| formula | system | theory | remark | ΔE relative to the polar Pca2_1 phase [meV per formula unit] |
|---|---|---|---|---|
| antipolar orthorhombic (Pbca) ZrO2 with Ce on 12.5% of the cation sites, with the dopants filling adjacent cation planes in turn, normal to the polar phase's a axis | stress-free, Zr28Ce4O64 cell | DFT-LDA | not checked against measurements | -8.0 |
| ZrO2 in the tetragonal P42/nmc structure with Mn replacing 3.12% of the cations, charge-balanced by vacancies on 1.56% of the O sites | stress-free, one quasi-random Zr31MnO63 cell | HSE06 on r2SCAN+rVV10 geometries | the same calculation in r2SCAN+rVV10 missed its lab check | 22.3 |
| yttrium and gadolinium co-doped monoclinic Hf0.5Zr0.5O2 (P21/c) on 6.25% and 6.25% of cation sites respectively, with 3.12% of O sites vacant for charge compensation | stress-free, one quasi-random Hf14Zr14Y2Gd2O62 cell | r²SCAN | not checked against measurements | -28.9 |
| tetragonal (P42/nmc) ZrO2 with La on 12.5% of the cation sites, Ce on 6.25% of the cation sites and compensating vacancies on 3.12% of the O sites | stress-free, one quasi-random Zr26La4Ce2O62 cell | HSE06 on r2SCAN+rVV10 geometries | the same calculation in r2SCAN+rVV10 missed its lab check; the polar phase is strongly distorted; the tetragonal cell is distorted, and is tetragonal only on average | -17.4 |
| tetragonal (P42/nmc) HfO2 with Si on 6.25% of the cation sites and uncompensated vacancies on 1.56% of the O sites | stress-free, one quasi-random Hf30Si2O63 cell | r²SCAN | the same calculation in r2SCAN+rVV10 missed its lab check; the tetragonal cell is distorted, and is tetragonal only on average | -6.0 |
| antipolar orthorhombic (Pbca) HfO2 with Ce on 6.25% of the cation sites, with the dopants filling adjacent cation planes in turn, normal to the polar phase's b axis | stress-free, Hf30Ce2O64 cell | HSE06 on r2SCAN+rVV10 geometries | not checked against measurements | -10.1 |
| antipolar Pbca phase of HfO2 with Mn substituted on 6.25% of the cation sites and 3.12% of the O sites vacant for charge compensation | stress-free, one quasi-random Hf30Mn2O62 cell | HSE06 on r2SCAN+rVV10 geometries | not checked against measurements | -12.3 |
| (Y, Si)-codoped ZrO2 in the antipolar Pbca structure (12.5% and 6.25% cation substitution, respectively, with compensating vacancies at 3.12% of O sites) | stress-free, one quasi-random Zr26Y4Si2O62 cell | HSE06 on r2SCAN+rVV10 geometries | not checked against measurements | 10.8 |
| antipolar Pbca-Hf0.5Zr0.5O2 with 6.25% of the host cations replaced by lanthanum and 6.25% by tantalum | stress-free, one quasi-random Hf14Zr14La2Ta2O64 cell | GGA-PBEsol | not checked against measurements | -13.6 |
| Hf0.5Zr0.5O2 in the tetragonal P42/nmc structure with Lu replacing 12.5% of the cations, charge-balanced by vacancies on 3.12% of the O sites | stress-free, one quasi-random Hf14Zr14Lu4O62 cell | GGA-PBEsol | the same calculation in r2SCAN+rVV10 missed its lab check | -8.4 |
| nonpolar orthorhombic Pbcn HfO2 co-doped with 3.12% La on the cation sublattice and 1.56% F on the anion sublattice | stress-free, one quasi-random Hf31LaO63F cell | GGA-PBEsol | not checked against measurements | 58.8 |
| Sn-substituted ZrO2 in the antipolar orthorhombic Pbca structure (6.25% of cation sites) with uncompensated vacancies on 3.12% of the O sublattice | stress-free, one quasi-random Zr30Sn2O62 cell | HSE06 on r2SCAN+rVV10 geometries | not checked against measurements | 0.1 |